Crystal & Space group & Case & Theory & Remark & Mean electron effective mass [m_e] \\
\hline
Sr4N2HCl & R-3m & - & r2SCAN & - & 0.81 \\
CsBe4As3 & P4/mmm & - & GLLB-SC & - & 0.37 \\
monoclinic CuYS2 & C2/m, #12 & in the YCuSe2 lattice & SCAN & doubtful & 0.96 \\
orthorhombic AlGa2ScN4 & Pmm2, #25 & - & PBEsol & - & 0.29 \\